Calculated properties

When sulfur diffusion in the Rh lattice is calculated with GGA-PBEsol (remark: the same calculation in r2SCAN missed its lab check), the Arrhenius activation energy for diffusion, including any point-defect formation term is 2.50 eV.